Formula	Space group	System	Method	Remark	Result
CuAu-ordered GaAlAs2	P-4m2	Cr on Al's site, an ordered alloy, with the pure elements as reservoirs	r2SCAN with HSE06 band edges	not checked against measurements	formation energy with Fermi level in mid gap 1.91 eV; most stable charge with Fermi level in mid gap 0.00 e
wurtzite AlN with 33.3% Gd on the cation sublattice	-	(0001) film at -3% biaxial strain, one quasi-random Al32Gd16N48 cell	r2SCAN+rVV10	not checked against measurements	lattice constant a 3.249 Å; lattice constant c 5.391 Å
tetragonal copper dialuminide	I4/mcm	freestanding 0.99 nm (110) film, 9 atomic layers, both faces Al-terminated and cut 1.35 Å above the next Al layer, with 4.9 H atoms/nm² adsorbed in an ordered layer on the top face, 300 K, current along [1-1-1]	r2SCAN	not checked against measurements	ballistic conductance per width 8.60 G₀/nm; ballistic conductance per cross-sectional area 0.674 ×10¹⁵ S/m²; ratio to the bulk's ballistic conductance per area 0.705; ratio to the bulk's conductivity (at the same constant relaxation time) 0.442; ratio to the clean film's ballistic conductance (along the same crystal direction) 0.720
amorphous SiO₂ surface bearing 4.1 OH groups per nm²	-	MoOCl4 adsorbed on a full inhibitor layer of (dimethylamino)trimethylsilane (bound by SiMe3(NMe2) + H* → SiC3H9* + C2H7N; 2.8 per nm²), 1.45 nm² cell, gas at 10 Pa	transition-state theory on r2SCAN+rVV10	not checked against measurements; one patch of a glass that a learned potential made; the slab has a lower form; with estimated vibrations	log10 of the equilibrium fractional coverage by the intact molecule, ignoring reactions (400 °C) -9.9